Simulation summary

| Compound | Case | Method | Remark | Result |
|---|---|---|---|---|
| vacuum-separated HfO2 (101) slab containing 8 cation planes and constructed from the non-centrosymmetric orthorhombic structure (space group Pca2_1) | polarization along c, NH3 adsorbed on both sides, 3 per side per 36 Å² surface cell | r2SCAN+rVV10 | not checked against measurements; it may have no barrier to the lower form; only metastable | relative change in interlayer spacing from the bulk value for cation layers 7 and 8 (layer 1 at the positive face of the polarisation) -5.7 % |
| vacuum-separated Hf0.5Zr0.5O2 (011) slab containing 12 cation planes and constructed from the non-centrosymmetric orthorhombic structure (space group Pca2_1) | polar c axis, alternating Hf/Zr layers, bare surfaces named for the polarization before relaxation | r2SCAN+rVV10 | this method missed its lab check; the film left that phase as it relaxed, and what it became depends on the search | relative change in interlayer spacing from the bulk value for cation layers 7 and 8 (layer 1 at the positive face of the polarisation) -24.0 %; relative change in interlayer spacing from the bulk value for cation layers 8 and 9 (layer 1 at the positive face of the polarisation) 31.4 %; relative change in interlayer spacing from the bulk value for cation layers 9 and 10 (layer 1 at the positive face of the polarisation) -27.1 %; relative change in interlayer spacing from the bulk value for cation layers 10 and 11 (layer 1 at the positive face of the polarisation) 38.8 %; relative change in interlayer spacing from the bulk value for cation layers 11 and 12 (layer 1 at the positive face of the polarisation) -36.0 % |
| vacuum-separated ZrO2 (011) slab containing 8 cation planes and constructed from the non-centrosymmetric orthorhombic structure (space group Pca2_1) | 1×2 slab, polar c axis, OH⁻ and H⁺ adsorbed on the positive and negative faces respectively, 1 of each per 76 Å² cell | r2SCAN+rVV10 | not checked against measurements | relative change in interlayer spacing from the bulk value for cation layers 7 and 8 (layer 1 at the positive face of the polarisation) -13.7 % |